DFT results

the reaction Co2(CO)8(g) + SiH2Cl2(g) → Co2Si(s) + 8 CO(g) + 2 HCl(g) was studied in ωB97M(2) with measured sublimation enthalpies and rev-vdW-DF2's formation energy of the solid (remark: the same calculation in ωB97M-V missed its lab check), where its ΔH_298K for the reaction equals 8.47 eV.
CCCCC(ads) → CCC(ads) + C2(ads) on Al/Cu-terminated θ CuAl2(101) was studied in rev-vdW-DF2 (remark: not checked against measurements; the surface itself rearranges), where its reaction energy at infinite separation of the adsorbed species equals 0.30 eV.
N on C's site next to Sn on C's site in C (space group Fd-3m) (charge 0, spin 1/2, about Cs symmetry, nucleus: Sn with 1 N at 1.85 Å and 3 C at 1.88 to 1.92 Å, part of the defect, 2.61 Å from the atom with the most spin) was studied in DD-PBE0 on HSE06 geometries (remark: the isotropic part lacks core polarization), where its ¹¹⁹Sn isotropic hyperfine parameter equals 73.5 MHz and its anisotropic ¹¹⁹Sn hyperfine coupling constant b (A∥ = a + 2b) equals 6.94 MHz.
The reaction SiH3* → SiH2* + H* (further dissociation; following SiH4 → SiH3* + H*; the grafted Si is bonded to one Al of the surface) on Al(111) clean surface (1.10 nm² cell) was studied in rev-vdW-DF2//r²SCAN+rVV10 (remark: not checked against measurements; other bonds change too), where its energy barrier of the reverse step equals 0.31 eV.
Ga on Zr's site next to Nb on Zr's site in monoclinic ZrO2 (space group P21/c) (charge -1, spin 1/2, about C1 symmetry, nucleus: O with 1 Nb at 2.13 Å and 3 Zr at 2.16 to 2.28 Å, 2.13 Å from the atom with the most spin) was studied in HSE06, where its isotropic ¹⁷O hyperfine constant A_iso equals 0.93 MHz, its anisotropic ¹⁷O hyperfine coupling constant b (A∥ = a + 2b) equals -2.70 MHz, its quadrupolar coupling constant χ of oxygen-17 equals 1.13 MHz, its asymmetry of the EFG tensor equals 0.82, its net unpaired spin inside the atomic Voronoi polyhedron equals 0.024 electrons and its site-projected net spin of p character (PAW sphere) equals 0.002 electrons.
Within PBEsol on rescaled r²SCAN geometries, boron diffusing interstitially in molybdenum phosphide (space group P-6m2, #187) (remark: not checked against measurements) is found to have an E_m along [001] (no ZPE) of 0.85 eV and a ZPE-corrected migration barrier in the [001] direction (ZPE from r2SCAN) of 0.82 eV.
Mo(C6H6)(CO)3* on C6H6-precovered Mo(110), 1.7 C6H6 nm⁻² (1.75 nm² cell) was studied in rev-vdW-DF2 (remark: this method missed its lab check on clean surfaces), where its adsorption energy E_ads (negative = bound) equals -5.40 eV.
Within DD-PBE0 on HSE06 geometries, the Sc_Hf-V_O associate in ferroelectric orthorhombic hafnia (charge +2, spin 1/2, on the O site with 3 Hf at a mean 2.10 Å, about C1 symmetry, nucleus: O with 4 Hf at 2.14 to 2.21 Å, 2.69 Å from the atom with the most spin) (remark: the electron may be partly the host's own) is found to have an isotropic ¹⁷O hyperfine constant A_iso of -2.21 MHz, an anisotropic ¹⁷O hyperfine coupling constant b (A∥ = a + 2b) of -4.06 MHz, a quadrupolar coupling constant χ of oxygen-17 of -1.79 MHz and a net unpaired spin inside the atomic Voronoi polyhedron of 0.020 electrons.
The point defect Fe_i in AlTa2C (space group P63/mmc, #194) was studied in r²SCAN (remark: not checked against measurements), where its solution energy of Fe relative to bulk Fe equals 1.69 eV.
Within PBEsol ΔSCF on HSE06 geometries, an O atom (bonded to 2 Si at 1.64 to 1.65 Å with an angle of 157°; 2.6 Å from the defect's centre; 2.2 Å into the amorphous SiO2 from the interface) at an O vacancy (charge 0; 3.0 Å into the amorphous SiO2 from the interface) in a stack of SiO2-capped Si0.5Ge0.5(001) pseudomorphically strained to silicon (remark: atoms' shifts narrowly missed their lab check; one small model of the interface; the alloy is an ordered stand-in) is found to have an O 1s core-level shift (CLS) referenced to the same atom in the defect-free cell of -0.29 eV, an O 1s initial-state shift referenced to the same atom without the defect of -0.03 eV and a core-hole screening contribution to the O 1s shift with respect to the same atom in the absence of the defect of -0.26 eV.
Within rev-vdW-DF2//r²SCAN+rVV10, the reaction O(surface) + Br2(g) → 2 Br(surface) + 1/2 O2(g) on rutile SnO2 with 3.1 substitutions per nm² (2 Br for one O) on its originally clean (110) facet (1.29 nm² cell) (remark: not checked against measurements; sensitive to the slab's thickness) is found to have a mean energy of reaction for building up this coverage from zero of -0.38 eV.
An O atom (bonded to 1 In and 2 Ga; 3.30 Å from the defect) at an O vacancy with one H 2.6 Å away (charge -1; as H on metal; the missing O was bonded to 2 In and 1 Ga; the metals nearest to the vacant site are In at 1.4 Å, In at 1.9 Å, Ga at 2.2 Å, In at 3.4 Å and In at 3.4 Å) in amorphous indium gallium oxide with an atomic In:Ga ratio of 2:1 was studied in r²SCAN (remark: not checked against measurements; a learned potential made the glass; metals trap two of the electrons, and in HSE06 such forms are almost never as stable as charge +1; without the cell's charged background, about 0.2 eV higher per unit of positive charge; with the core hole its sign may differ), where its O 1s XPS binding energy shift (initial-state approximation) referenced to the mean of all O sites in the defect-free film equals 0.04 eV and its initial-state contribution to the O 1s binding energy shift, referenced to the same atom with no defect present equals -0.03 eV.
Au-for-Hf substitution in amorphous Hf41Si11N48 (mean over sites) was studied in PBEsol on r²SCAN geometries (remark: not checked against measurements; a learned potential made the glass; some hops differ from the host atom's; some hops end in hardly any well; sites were chosen for an easy hop of the host's atom), where its vacancy-mechanism activation energy referenced to Hf self-diffusion, ΔE_m − E_b with E_b positive for attraction equals -0.77 eV.
The reaction OH* + NH3 → NH2* + H2O (surface group's replacement) on OH-terminated anatase TiO2(001) with 4.7 terminal OH groups per nm² (1.28 nm² cell) was studied in HSE06-D3(BJ)//r²SCAN+rVV10 (remark: not checked against measurements), where its energy of adsorption before reaction, with negative values for bound states equals -0.83 eV, its E_rxn (separated products vs. separated reactants) equals 0.74 eV, its reaction energy to the adsorbed product state, referenced to the separated reactants, before desorption equals 0.32 eV and its energy of desorption of the gaseous product equals 0.41 eV.
Within PBE0-D3(BJ)/SMD//B3LYP-D4, the aqueous-phase reaction of F⁻ with the aluminum silicate model cluster SiF3–OAl(OH)2(H2O) that breaks the Si–O bond (3 further explicit waters, etchant at 1 mol/L, associative path) (remark: this method missed its lab check; includes the metal's uptake of water; the metal may hold too few waters; forms with a further bridge, which can be much lower, were left out) is found to have a ΔG(INT3, adduct) vs. separated reactants at 25 °C of -24.9 kJ mol⁻¹, a free energy ΔG of the fourth reaction intermediate referenced to infinitely separated reactants (adduct, 25 °C) of -18.1 kJ mol⁻¹, a free energy of TS5 (Si-O bond breaking) at 25 °C with respect to the separated reactants of 3.7 kJ mol⁻¹ and a relative free energy of the product complex (PC) at 25 °C, with the sum of the isolated reactants set to zero of -17.8 kJ mol⁻¹.
Within r²SCAN+rVV10, wurtzite Al0.75Sc0.25N with Mg on 8.33% of the cation sites and Si on 8.33% of the cation sites (stress-free, one quasi-random Al28Sc12Si4Mg4N48 cell, uniform polarization reversal through the layered hexagonal structure) is found to have a volume per cation site at the transition state of 21.45 Å³, a (c/a)_TS of 1.286 and a calculated E_g (at the transition state) of 2.3 eV.
the aqueous cleavage of the Si-O bond of SiH2(GeH3)-OH (a cluster model of SiGe) by OH⁻ (3 further explicit waters, etchant at 1 mol/L, associative path) was studied in ωB97M-V/SMD//B3LYP-D4 (remark: this method missed its lab check), where its E_elec(RC) rel. to isolated reactants equals -74.2 kJ mol⁻¹, its electronic energy of the first transition state (Si-O bond formation) relative to the separated reactants equals -27.9 kJ mol⁻¹, its electronic energy ΔE of the addition intermediate referenced to the free reactants equals -67.0 kJ mol⁻¹, its electronic energy of TS2 (Si-O bond cleavage and H transfer) relative to the separated reactants equals -30.3 kJ mol⁻¹ and its electronic energy of the product complex relative to the isolated reactants equals -74.1 kJ mol⁻¹.
An ordered monolayer of the sulfonic acid C4H10O3S (R-SO3H → RSO3* + ½ H2, R = butyl) on pristine Au(111) (4.58 molecules per nm², 1 per cell) was studied in optB88-vdW on rev-vdW-DF2 geometries (remark: not checked against measurements; noisy by about 0.05 eV; without the herringbone reconstruction), where its substrate workfunction (WF) before SAM deposition equals 5.46 eV.
Within r²SCAN molecular dynamics, the recoil ejection of SO3 from the surface of monolayer of MoS2, then modified (S replaced by 2 O: 5.7 per nm²) (kick along the outward normal to the group SO3 as a whole with ligands that it shared with its neighbours, which has 1 S-O and 1 O-Mo bonds to the surface and whose S lies 0.71 Å below the highest atom, 1.40 nm² cell at 0 K) (remark: not checked against measurements) is found to have an outward translational energy of desorbed SO3 (estimated, 2.923 eV recoil) of 0.89 eV and an outward translational energy of desorbed SO3 (estimated, 4.871 eV recoil) of 2.71 eV.
Within HSE06 on r²SCAN geometries, a Ga atom (with a share of the trapped electrons; neighbours O at 1.83, 1.87 and 1.97 Å; nearest metal Ga at 2.52 Å; 1.8 Å from the defect) at an O vacancy (charge 0; the missing O was bonded to 3 Ga; nearest metals Ga at 1.4 Å, Ga at 1.8 Å, Ga at 2.2 Å, Ga at 2.8 Å and Ga at 3.0 Å) in Ga2O3 with an amorphous structure (remark: such values missed their lab check; a learned potential made the glass; the sign means little, as η is near 1) is found to have a ⁷¹Ga quadrupolar coupling constant C_Q of -22.9 MHz and an asymmetry η_Q of the quadrupole coupling tensor of 0.90.
The point defect Fe_Sc in cubic scandia (on the 8a site with 6 O neighbours at a mean 2.12 Å, with the pure elements as reservoirs) was studied in r²SCAN with HSE06 band edges (remark: not checked against measurements), where its defect formation energy at mid-gap equals 5.83 eV and its most stable charge state with the Fermi level at midgap equals 0.00 e.
Within r²SCAN on HSE06 geometries, the C_Ge-N_Ge associate in alpha-germanium (at the measured lattice, charge 0, spin 1/2, about C3v symmetry, nucleus: Ge with 4 Ge at 2.45 Å, 5.78 Å from the atom with the most spin, mean of 3 alike) is found to have a net unpaired spin inside the atomic Voronoi polyhedron of 0.015 electrons.
Within r²SCAN, a Zn atom (bonded to 4 O; 3.43 Å from the defect) at interstitial H (charge +1; as a hydroxyl; nearest metals Ga at 2.4 Å, Ga at 2.5 Å, Zn at 2.6 Å, Zn at 2.7 Å and Ga at 2.9 Å) in In-Ga-Zn oxide (amorphous, 1:3:6 metal atomic ratio) (remark: not checked against measurements; a learned potential made the glass; without the cell's charged background, about 0.2 eV higher per unit of positive charge; with the core hole its sign may differ) is found to have a Zn 1s XPS binding energy shift (initial-state approximation) referenced to the mean of all Zn sites in the defect-free film of 0.37 eV and an initial-state contribution to the Zn 1s binding energy shift, referenced to the same atom with no defect present of 0.24 eV.
Within r²SCAN + T-matrix, the point defect Re_Al in w-aluminum nitride (neutral) (remark: not checked against measurements) is found to have a lowest resonance frequency of phonon scattering from scattering phase shifts, sharp and broad resonances alike of 3.2 THz.